r2SCAN+rVV10 predicts that a 6-atom Ru cluster on bare TiN(100) (lowest heaped or upright form) has a shortest Ru-Ru distance within the cluster of 2.45 Å, a shortest distance to a surface N atom of 1.97 Å, a net Bader charge on the cluster of -1.16 e, a net Hirshfeld spin moment on the cluster of 4.0 μB and an adhesion energy against the free cluster frozen in this shape (positive if bound) of 12.81 eV.
r2SCAN+rVV10 predicts that a 3-atom ruthenium cluster adsorbed on the (2×1)-reconstructed Si(100) surface passivated by one OH and one H per dimer, with all OH aligned on one side of the row (lowest-energy motif found, surface reactions not excluded) (remark: an atom lies within the surface; it reacts with the surface, and a lower structure may well be missing) has a shortest Ru-Ru distance within the cluster of 2.85 Å, a shortest distance to a surface Si atom of 2.26 Å, a net Bader charge on the cluster of -2.98 e, a net Hirshfeld spin moment on the cluster of 0.0 μB and an adhesion energy against the free cluster frozen in this shape (positive if bound) of 12.98 eV.
r2SCAN+rVV10 predicts that a 2-atom ruthenium nucleus on the clean InP(110) surface (lowest-energy motif found, surface reactions not excluded) (remark: may include a change of the surface itself; an atom lies within the surface; it reacts with the surface, and a lower structure may well be missing) has a shortest Ru-Ru distance within the cluster of 2.75 Å, a shortest distance to a surface P atom of 2.15 Å, a net Bader charge on the cluster of -0.48 e, a net Hirshfeld spin moment on the cluster of 0.0 μB and an adhesion energy against the free cluster frozen in this shape (positive if bound) of 8.63 eV.
r2SCAN+rVV10 gives Ru_6 cluster adsorbed on Cu(100) (most stable 3D or vertical isomer) a shortest Ru-Ru distance within the cluster of 2.26 Å, a shortest distance to a surface Cu atom of 2.56 Å, a net Bader charge on the cluster of 0.00 e, a net Hirshfeld spin moment on the cluster of 2.2 μB and an adhesion energy against the free cluster frozen in this shape (positive if bound) of 10.90 eV.